the Ru(tmm)(CO)₃/HCOOH thermal ALD process for Ru on Ru(0001) (doses: 10 Pa for 2 s then 100 Pa for 10 s, with 5 s purges, tmm: trimethylenemethane) was studied in a mean-field microkinetic model on r²SCAN+rVV10//rev-vdW-DF2 (worse than guessing on published processes) (remark: this model missed its lab check; the model has no sink for the precursor's carbon, so any that stays limits growth; no growth of Ru, with solid C favoured; that may be false, as this functional puts deposition too far uphill; not yet steady), where its net Ru growth per cycle (100 °C) equals 0.00 atoms/nm² and its net Ru growth per cycle (200 °C) equals 0.0056 atoms/nm².